Computed values

F-43m HoAuSn(100) on Pmn21 AgCd2GaS4(100)
functional: r2SCAN+rVV10
work of separation: 1.56 J m-2
shortest interatomic distance across the interface: 2.63 Å
interface dipole barrier: -0.68 eV

Co(0001) on an Al-terminated 211 MAX-type Ti2AlC(0001) substrate
functional: r2SCAN+rVV10
remark: this method failed its lab check
work of separation: 3.73 J m-2
work of adhesion (capped at twice the metal surface energy): 3.73 J m-2
Young contact angle θ_Y: 62 °

P-3m1 CaMg2Sb2(0001) on P-4m2 InGaP2(100) [zincblende (110)]
functional: r2SCAN+rVV10
work of separation: 0.91 J m-2
shortest interatomic distance across the interface: 2.48 Å
interface dipole barrier: -1.22 eV

Si2N2O(110) [Cmc21]/SrMnO3(111) [Pm-3m] stack
functional: r2SCAN+rVV10
work of separation: 2.34 J m-2
shortest interatomic distance across the interface: 1.61 Å
interface dipole barrier: 2.50 eV

Bi(0001) on La2SiO5(100) (X1 oxyorthosilicate structure)
functional: r2SCAN+rVV10
remark: this method failed a lab check: a work of adhesion's change between two substrates
work of separation: 0.43 J m-2
work of adhesion (capped at twice the metal surface energy): 0.43 J m-2
Young contact angle θ_Y: 68 °

TiN(001) on a spinel-type ZnAl2O4(001) substrate
functional: r2SCAN+rVV10
remark: this method failed a lab check: a work of adhesion's change between two substrates
work of separation: 2.37 J m-2
work of adhesion (capped at twice the metal surface energy): 2.37 J m-2

SrO2(001) [I4/mmm]/Lu2Sn2O7(110) [Fd-3m] stack
functional: r2SCAN+rVV10
work of separation: 0.96 J m-2
shortest interatomic distance across the interface: 2.11 Å
interface dipole barrier: -0.42 eV

Cu(111) on a tugarinovite-type MoO2(100) substrate
functional: r2SCAN+rVV10
work of separation: 1.44 J m-2
work of adhesion (capped at twice the metal surface energy): 1.44 J m-2
Young contact angle θ_Y: 103 °
interlayer distance at the interface: 1.78 Å

IrO2(100) [P42/mnm]/ScB2(10-11) [P6/mmm] stack
functional: r2SCAN+rVV10
work of separation: 4.87 J m-2
shortest interatomic distance across the interface: 1.43 Å
junction contact potential: 2.27 eV

TiAlN2(001) [P4/mmm] [rock salt (100)]/SrTa2O6(100) [Pnma] stack
functional: r2SCAN+rVV10
remark: this method failed a lab check: work of separation
work of separation: 1.37 J m-2

Au(001) on a Co-terminated FeSi-type CoSi(111) substrate
functional: r2SCAN+rVV10
work of separation: 2.62 J m-2
work of adhesion (capped at twice the metal surface energy): 2.62 J m-2
interlayer distance at the interface: 1.45 Å

Ba2ZnAs2(110) [Ibam]/Sr3Sn2O7(100) [Cmcm] stack
functional: r2SCAN+rVV10
work of separation: 0.50 J m-2
shortest interatomic distance across the interface: 2.65 Å
interface dipole barrier: 0.61 eV

Fe3Al2Si4(021) [Cmcm]/Ta(100) [Im-3m] stack
functional: r2SCAN+rVV10
work of separation: 4.59 J m-2
shortest interatomic distance across the interface: 2.40 Å
junction contact potential: 1.00 eV

TiAl3(112) [I4/mmm]/NiS(11-20) [R3m] stack
functional: r2SCAN+rVV10
work of separation: 2.63 J m-2
shortest interatomic distance across the interface: 2.25 Å
junction contact potential: -1.50 eV

RuAl(100) [Pm-3m]/InSb(100) [F-43m] stack
functional: r2SCAN+rVV10
remark: this method failed a lab check: work of separation
work of separation: 3.56 J m-2

Lu2O3(100) [Ia-3]/Gd3NbO7(010) [Cmcm] stack
functional: r2SCAN+rVV10
work of separation: 1.16 J m-2
shortest interatomic distance across the interface: 2.09 Å
interface dipole barrier: 0.09 eV